DFT results

crystal  space group  case  functional  remark  work function [eV]
Ta-Rh-In compound Ta4Rh5In  #123  (110) surface plane, 8.1 Å film  r2SCAN  -  4.51
Fe-Al compound Fe4Al3  -  (001)-cut slab, about 10 Å thick ({100} on the underlying cubic axes), with Ga for the outermost Al  r2SCAN  -  4.05
Y-Ni-Zn compound YNiZn3  #11  (010) surface plane, 6.0 Å film  r2SCAN  -  3.66
Ti-Cu-Ga compound Ti3Cu2Ga  #123  (110) surface plane, 5.9 Å film  LDA  -  4.05
Nb-Co-Sn compound Nb2Co3Sn  #194  (10-10) surface plane, 8.6 Å film  r2SCAN  -  4.21
Ti-Ta compound TiTa2  #139  (110) surface plane, 7.0 Å film  TASK  -  4.61
strontium magnesium gallium germanide (SrMgGaGe2)  #119  (100) surface plane, 6.5 Å film  r2SCAN  -  3.79
Zr2BN  #63  (001) surface plane, 9.5 Å film  r2SCAN+SOC  -  3.19
Cr-Pt compound CrPt5  -  (010)-cut slab, about 12 Å thick  mBEEF  -  5.60
Hf3Pd2NiGaAl2  -  (010)-cut slab, about 12 Å thick ({10-10} on the underlying hexagonal axes), with Pt for the outermost Pd  r2SCAN  -  4.23
Sb2SSeTe  -  Ge substituting for Sb (site 4 of 6) in a sheet, 1 in 18  SCAN+rVV10  doubtful: the cells may differ in a second way, such as a distortion that only some of them made, so their differences needn't come from the stated change  5.69
yttrium scandium nitride (YScN2)  #141  (001) surface plane, 13.9 Å film  PBEsol  -  3.29
Ni-Bi compound NiBi4  #125  (100) surface plane, 6.5 Å film  LDA  -  4.20
NpPd2Ge2  I4/mmm  (100) surface, 4.1 Å film  mBEEF  -  4.35
Hf-Cu compound HfCu2  #191  (11-20) surface plane, 12.7 Å film  r2SCAN  -  4.31
Ca-La-Au compound Ca2LaAu2  -  (101)-cut slab, about 8 Å thick (on the ordered crystal's own axes), with Ba for the outermost Ca  HSE06  doubtful: this k-mesh is coarse for a metal  2.52
Ba2YS3  -  (10-10) film, about 14 Å thick (on the ordered crystal's own axes), with Pb for the outermost Ba  HSE12s+SOC  -  4.03
CaMg2Ir  Cmcm  (001) surface, 12.0 Å film  PBEsol  -  3.37
SrSc4Ni5  P4/mmm  (110) surface, 6.8 Å film  PBEsol  -  3.25
Ni2AuSn4  R-3m  (11-20) surface, 10.5 Å film  BEEF-vdW  -  4.63
Sr-Ga compound SrGa5  #191  (11-20) surface plane, 4.6 Å film  r2SCAN+SOC  -  3.83
Ir-Zn-In compound IrZnIn2  #194  (11-20) surface plane, 11.1 Å film  BEEF-vdW  -  4.57
magnesium bismuth nitride (Mg6Bi2N)  #225  (111) surface plane, 15.6 Å film  HSE06  -  3.41
yttrium zirconium germanide (YZrGe)  #129  (100) surface plane, 8.3 Å film  r2SCAN  -  3.43
Sr-Pd compound Sr2Pd  #140  (100) surface plane, 7.4 Å film  HSE06  -  2.50
CaNiSi2  -  (11-20) film, about 8 Å thick (on the ordered crystal's own axes), with Ba for the outermost Ca  SG4  -  2.74
tantalum palladium nickel telluride (TaPdNiTe3)  #11  free-standing 2D crystal, 1 layer  r2SCAN  -  4.67
Ba-Pt-Cu compound Ba2PtCu  #160  (11-20) surface plane, 8.9 Å film  r2SCAN+SOC  -  2.49
Ru-Ni-Al compound RuNi4Al5  #12  (100) surface plane, 17.8 Å film  HISS  -  4.28
thallium copper fluoride (TlCuF3)  #140  (100) surface plane, 8.9 Å film  r2SCAN  -  6.26
BaMnPF  #129  (100) surface plane, 5.9 Å film  PBEsol  doubtful  2.63
Rh-Ni compound Rh4Ni  #71  (001) surface plane, 19.7 Å film  LDA  -  5.15